ωB97X-D3(BJ) run on gaseous As(SiH3)3, name: tris(silyl)arsine finished: energy of zero-point vibrations = 2.118 eV
DFT-PBEsol run on gallium(III) arsenide, Mg at an interstitial site, charge +2 finished: interatomic separation r(Mg-As) for the 4 As atoms closest to Mg = 2.55 angstrom, Mg–As stretching force constant for the 4 nearest As neighbors = 4.2 eV/Å², interatomic separation r(Mg-Ga) for the 6 Ga atoms closest to Mg = 2.94 angstrom, Mg–Ga stretching force constant for the 6 nearest Ga neighbors = 1.7 eV/Å²
scalar-relativistic r2SCAN run on an isolated pair of neutral Zn and Sr atoms, lowest electronic state found, relative to the separate atoms (remark: not checked against measurements) finished: pair interaction energy at an interatomic distance of 0.6 Å = 1031.0 eV, pair interaction energy at an interatomic distance of 0.7 Å = 568.1 eV, pair interaction energy at an interatomic distance of 0.8 Å = 327.1 eV, pair interaction energy at an interatomic distance of 0.9 Å = 199.4 eV, pair interaction energy at an interatomic distance of 1 Å = 127.1 eV, pair interaction energy at an interatomic distance of 1.1 Å = 83.35 eV
LAK on r2SCAN geometries run on amorphous ternary oxide containing gallium and zinc in a mole ratio of 1 to 2, Zn atom (bonded to 4 O; 2.81 Å from the defect) at interstitial H (charge +1; as a hydroxyl; nearest metals Zn at 2.5 Å, Zn at 2.7 Å, Zn at 2.8 Å, Ga at 2.8 Å and Ga at 3.1 Å) (remark: such values missed their lab check; a learned potential made the glass; includes a lasting rearrangement of the glass) finished: ⁶⁷Zn quadrupole coupling C_Q (eQV_zz/h) = -26.5 MHz
transition-state theory on r2SCAN+rVV10 run on non-crystalline HfO2 with 6.7 surface OH groups per square nanometer, reaction [C4H9S]* + HfCp(NMe2)3 → NMe2* + [C4H9S]Hf(C5H5)(NMe2)2 (HfCp(NMe2)3 = (cyclopentadienyl)tris(dimethylamido)hafnium) at a full inhibitor layer of butanethiol (bound by BuSH + OH* → C4H9S* + H2O; 3.3 per nm²), 1.19 nm² cell, gas at 10 Pa (remark: not checked against measurements; from a constrained structure, not a true saddle; one patch of a glass that a learned potential made; with estimated vibrations) finished: Arrhenius Ea of the reaction from the adsorbed state at 250 °C = 1.38 eV, log10 of the prefactor of the reaction from the adsorbed state in s⁻¹ at 250 °C = 11.7, lg(k/s⁻¹) for the reaction starting from the adsorbed state, 250 °C = -1.6, log10 of the backward rate constant (s⁻¹) at 250 °C = 3.9, log10 of the probability of reaction per gas-surface collision at 250 °C = -13.6
rev-vdW-DF2 run on cyclo[C(CH3)N(CH3)SiN(CH3)] adsorbed on Co(0001) finished: net Bader charge of the adsorbate = -0.18 e, change in work function due to adsorption of one adsorbate per 0.85 nm² = -1.37 eV, highest harmonic vibrational frequency of the adsorbate = 3032 cm⁻¹
r2SCAN+rVV10 run on one cobalt atom on an unsupported 1T-phase HfS2 monolayer with one sulfur vacancy on the upper side, where it lands from above finished: electrons lost by Co according to Bader charge analysis = -0.05 e, closest Co–S distance = 2.39 angstrom, closest Co–Hf distance = 2.68 angstrom
HSE06 ΔSCF on r2SCAN+rVV10 geometries run on bare AlN(10-10), O atom (bonded to H and C, and to Al of the surface) of intact adsorbed iPrOH, coverage 1.08 per nm² (remark: not checked against measurements; at best metastable, as a reacted form is lower) finished: core-level O 1s binding-energy shift (relative to O bonded to H and C in gaseous iPrOH) = 0.97 eV
DD-PBE0 on HSE06 geometries run on IGZO (P2/m, monoclinic), substitutional Mg on the Zn site paired with an O self-interstitial, Ga and Zn ordered in rows, charge +1, spin 1/2, about Cs symmetry, nucleus: In with 6 O at 2.08 to 2.24 Å, 2.23 Å from the atom with the most spin, mean of 2 alike finished: CQ(¹¹⁵In) = 195 MHz, Voronoi spin population of the atom = -0.001 electrons
DFT-r2SCAN run on an O vacancy near the interface of amorphous SiO2 on amorphous InGaZnO4, 0.8 Å into the amorphous InGaZnO4 from interface 1 (remark: one site in one model; shallow levels aren't counted; a lower structure may be missing) finished: stable charge state q for any EF in the a-InGaZnO4 gap = 2 e
ωB97M-V/C-PCM//B3LYP-D4 run on the aqueous cleavage of the Si-Si bond of SiH2(OH)-SiH2OH (a cluster model of silicon) by HF2⁻, 3 further explicit waters, etchant at 1 mol/L, associative path (remark: this method missed its lab check) finished: ΔGRC relative to isolated reactants (T = 25 °C) = 10.4 kJ mol⁻¹, ΔG_TS1 vs. isolated reactants (Si–F bond making plus 2 H transfers, T = 25 °C) = 45.2 kJ mol⁻¹, G(first intermediate, adduct) − G(separated reactants) at 25 °C = 21.2 kJ mol⁻¹, free energy of the second transition state (Si–Si bond breaking) with respect to the isolated reactants at 25 °C = 63.2 kJ mol⁻¹, free energy of intermediate 2, with the bond cleaved and a new group on the centre, relative to the isolated reactants at 25 °C = 45.6 kJ mol⁻¹, G(product complex) − G(separated reactants) at 25 °C = -136.3 kJ mol⁻¹
transition-state theory on r2SCAN+rVV10 run on α-quartz SiO2(0001) surface with 9.7 geminal OH groups per nm², etch step (*O)2SiF2 + PF5(g) → (*O)SiF3 + *OPF4 (PF5 breaking the Si-O back bond), 1.44 nm² cell (remark: this method missed its lab check on barriers) finished: log10 of the elementary-step rate per free surface site in s⁻¹ from the gas at p = 1 Torr and T = 25 °C = -42.3, log10 of the elementary-step rate per free surface site in s⁻¹ from the gas at p = 1 Torr and T = 250 °C = -24.5, log10 of the elementary-step rate per free surface site in s⁻¹ from the gas at p = 1 Torr and T = 600 °C = -14.9, log10 of the rate constant in s⁻¹ for passage from the adsorbed state through the TS at 25 °C = -38.3, log10 of the rate constant in s⁻¹ for passage from the adsorbed state through the TS at 250 °C = -17.7, log10 of the rate constant in s⁻¹ for passage from the adsorbed state through the TS at 600 °C = -6.7
scalar-relativistic r2SCAN run on an isolated pair of neutral Os and Bi atoms, lowest electronic state found finished: energy of the next electron configuration found above the lowest at 0.45 Å separation = 0.82 eV, energy of the next electron configuration found above the lowest at 0.5 Å separation = 0.04 eV, energy of the next electron configuration found above the lowest at 0.6 Å separation = 0.79 eV, energy of the next electron configuration found above the lowest at 1 Å separation = 0.62 eV, energy of the next electron configuration found above the lowest at 1.1 Å separation = 0.47 eV, energy of the next electron configuration found above the lowest at 1.2 Å separation = 0.81 eV
r2SCAN+rVV10 run on defective SrHfO3 in the perovskite structure with 2 H_int and 1 strontium vacancy per 8-formula-unit cell, lowest arrangement found, stress-free, space group Pm, pseudocubic axes a ≤ b ≤ c (remark: this method missed its lab check) finished: frequency of the soft mode polarized along a = 85 cm⁻¹, soft-mode frequency along the b axis = 182 cm⁻¹, wavenumber of the soft transverse optical phonon polarised along c = 221 cm⁻¹, fraction of the a-axis ionic permittivity due to the soft mode = 0.12, soft-mode fraction of the ionic dielectric constant along b = 0.16, soft-mode fraction of the ionic dielectric constant along c = 0.15
DFT-HSE06 run on C (Fd-3m), B on C's site next to a vacancy of C, charge 0, spin 1/2, about Cs symmetry, nucleus: C with 4 C at 1.50 to 1.56 Å, 1.5 Å from the atom with the most spin, mean of 2 alike (remark: may be spin-contaminated) finished: ¹³C hyperfine tensor eigenvalue with the smallest absolute value = -13.6 MHz, A(¹³C) principal value (second largest in magnitude) = -16.6 MHz, largest-magnitude principal value of the ¹³C hyperfine tensor = -17.6 MHz, core spin-polarisation contribution to the ¹³C Fermi contact term = 1.90 MHz
HSE06 on r2SCAN+rVV10 geometries run on monoclinic (P21/c) HfO2 with Sc on 12.5% of the cation sites and compensating vacancies on 3.12% of the O sites, stress-free, one quasi-random Hf28Sc4O62 cell (remark: not checked against measurements) finished: E − E_Pca2_1 = -67.2 meV per formula unit